{"compound": "BaPtZnGa2", "space_group": "I-4m2, no. 119", "method": "DFT-r2SCAN", "density of states N(E) averaged over approximately E_F ± 0.2 eV [states/eV per atom]": 0.536}
{"compound": "CsSrCO3F", "space_group": "P-6m2, no. 187", "system": "-3% biaxial strain in the (11-20) plane, other dimensions held", "method": "DFT-r2SCAN", "remark": "doubtful", "hole effective mass (harmonic mean over directions) [mₑ]": 2.004}
{"compound": "Pb2STe", "space_group": "P4/mmm", "method": "DFT-PBEsol", "E_f [eV/atom]": -0.37}
{"compound": "Zr2FeRh", "space_group": "P4/mmm, no. 123", "method": "DFT-PBEsol", "net magnetization [μ_B/atom]": 0.19}
{"compound": "AgCu4S4", "space_group": "P-3m1, no. 164", "method": "PET-OMat-S (machine-learned potential)", "lowest ω_opt(Γ) (< 0 if imaginary) [cm-1]": 31.57}
{"compound": "Ru2Mn", "space_group": "P-3m1, no. 164", "method": "DFT-PBEsol", "remark": "not the ground state", "net magnetization [μ_B/atom]": 0.87}
{"compound": "AgLi2IrH6", "space_group": "P-3m1, no. 164", "method": "DFT (LDA)", "hole effective mass (harmonic mean over directions) [mₑ]": 0.562, "C11 [GPa]": 71.92, "C12 [GPa]": 14.69, "C13 [GPa]": 2.64, "C33 [GPa]": 232.5}
{"compound": "C10H8N2O2S", "space_group": "P-1, no. 2", "method": "PBEsol+D3(BJ)", "remark": "doubtful", "conduction-band effective mass [mₑ]": 4.67}
{"compound": "hexagonal WO3", "space_group": "P6/mmm", "system": "-1% biaxial strain in the (11-20) plane", "method": "DFT-HSE06", "remark": "doubtful", "hole effective mass (harmonic mean over directions) [mₑ]": 1.714}
{"compound": "Rb2NaFeBr6", "space_group": "Fm-3m, no. 225", "system": "on the lattice of Cs2NaFeBr6", "method": "mBEEF", "calculated energy gap [eV]": 1.16}
{"compound": "ZnSc2GeO6", "space_group": "P-3m1, no. 164", "method": "r2SCAN+D3(BJ)", "E_f [eV/atom]": -2.44}
{"compound": "NbRu5Al4", "space_group": "P4/mmm, no. 123", "method": "DFT-HSE06", "calculated energy gap [eV]": 0.00}
{"compound": "ordered Rb0.5K0.5CuH2", "space_group": "F-43m, no. 216", "method": "DFT-HSE06", "E_f [eV/atom]": -0.12}
{"compound": "La3CuSnSe7", "space_group": "P63", "system": "-1% biaxial strain in the (0001) plane", "method": "DFT-r2SCAN", "V/N [Å³/atom]": 26.6}
{"compound": "NpCo2", "space_group": "R-3m, no. 166", "method": "PBEsol+SOC", "density of states N(E) averaged over approximately E_F ± 0.4 eV [states/eV per atom]": 2.091, "largest atomic spin magnetic moment [μ_B]": 1.716, "largest magnitude of the atomic orbital moment μ_L [μ_B]": 1.374, "observed": "NpCo2 (Laves phase, Fd-3m): ordered moment 0.5 μB (polycrystal, for Np, 5 K, field-induced ferromagnetic state above 25 kOe, neutron diffraction)"}
{"compound": "ilmenite-type LN", "space_group": "R-3, no. 148", "system": "+5.4% shear strain between [1-100] and [0001]", "method": "PBE0", "calculated lowest direct band-gap energy E_dir [eV]": 6.342, "observed": "unstrained LiNbO3 (R3c): smallest direct gap 4.3 eV (single crystal, 298 K, direct transition)"}